First-principles data

compound & space group & system & theory & remark & result & experiment \\
\hline
TiN(001) surface & - & 8.5 Å thin film & PW91 & - & density of states within about 0.2 eV of the Fermi energy 0.574 states/eV per atom & - \\
BN(110) surface & F4̄3m, #216 & 7.7 Å thin film & PBEsol & - & electron affinity 4.26 eV & BN (cubic, F-43m): electron affinity -0.3 eV \\
SnSi₂Ge₃ & Cmc2₁, #36 & - & r2SCAN & - & effective mass of electrons 0.13 mₑ & - \\
LiFeAs & P4/nmm, #129 & - & LDA & doubtful & density of states within about 0.2 eV of the Fermi energy 0.619 states/eV per atom & - \\
La₂HfWO₈ & Pc, #7 & - & HSE06@PBE & - & calculated widest DOS gap near the Fermi level E_F 4.697 eV; calculated highest occupied to lowest unoccupied eigenvalue gap 4.697 eV & - \\
Hf₂Zr₃N₅ & C2/m, #12 & C-for-N substitution (C_N) (site 1 of 3), doped with 20% carbon & PBE & - & a-axis lattice constant 10.80 Å; lattice parameter b 3.247 Å; lattice constant c 7.963 Å; average distance from the dopant site to its 6 nearest neighbors 2.278 Å; relative change in mean atomic volume 1.605 % & - \\
Nb₂Mo₃(100) surface & C2/m, #12 & 13.0 Å thin film & r2SCAN & - & WF 4.00 eV & - \\
Cr₃Ge₂ & P6̄m2, #187 & - & PBEsol & - & density of states within about 0.4 eV of the Fermi energy 0.786 states/eV per atom & - \\
B1 NbC & - & neutral Nb vacancy (V_Nb), Nb-rich environment, 54 atoms per supercell & PET-OMat-S (machine-learned potential) & - & formation energy E_f 3.89 eV & - \\
YAl2 & Fd-3m & - & BLYP & - & density of states within about 0.4 eV of the Fermi energy 0.526 states/eV per atom & - \\
CoPtSi2 & Pmn21 & Ag substituting for Pt, 1 in 8 & PET-MAD-S 1.6 (machine-learned potential) & - & ΔE_sub 2.67 eV & - \\
WSi₂ & - & (001) surface slab, with a thickness of about 8 Å & PBEsol & - & WF 4.54 eV & - \\
InAlP₂ & P4̄m2, #115 & - & HSE06@PBE & - & calculated band gap 2.14 eV & Al0.5In0.5P (alloy, F-43m): smallest direct gap 2.61 eV (film, 6e+17 carriers per cm³, p-type cladding layer in laser structure, photoreflectance) \\
Ag(111) surface & - & 4.8 Å thin film & LDA & - & density of states within about 0.2 eV of the Fermi energy 0.287 states/eV per atom & - \\
VNbO₄ & P4̄2₁m, #113 & - & PBE & - & ΔH_f -2.54 eV per atom & - \\
In₃GaN₄(010) surface & Cm, #8 & 5.2 Å thin film & PBEsol & - & ionisation energy 5.30 eV & - \\
CaBeTiPb₂(100) surface & P4/nmm, #129 & 9.0 Å thin film & PBE & - & mean nearest-neighbor separation 2.673 Å; film thickness (nucleus to nucleus) 7.710 Å; minimum atomic pair distance r_min 2.443 Å & - \\
WMoC & I4̄m2, #119 & neutral W vacancy (V_W), 30-atom supercell, referenced to the pure elements & r2SCAN & - & formation energy E_f 3.17 eV & - \\
CdGa₄As₄Se(112̄0) surface & R3m, #160 & 8.2 Å thin film & PBE+D3(BJ) & - & ionisation energy 5.12 eV & - \\
In2AlGaS6 & R3 & neutral Ga-on-In antisite (site 2 of 2), 30-atom cell, from the pure elements & PBEsol & doubtful: it includes the strain energy of another functional's geometry & formation energy E_f 0.17 eV & - \\
SnGeBiSb₃Se₈ & - & 2D form & LDA & - & mixing energy relative to isostructural SnGeBi₄Se₈ and SnGeSb₄Se₈ sheets 2.032 meV atom⁻¹ & - \\
PbC₂O₄ & P1̄, #2 & 2D form, number of layers: 1 & HSE06@PBE & - & calculated band gap 4.60 eV & - \\
WSTe & R3m, #160 & 2D form, 2-layer slab & r2SCAN+rVV10 & doubtful & electron affinity 3.05 eV & - \\
CsRbAg₂F₆ & I422, #97 & - & MS2 & - & density of states within about 0.4 eV of the Fermi energy 0.248 states/eV per atom & - \\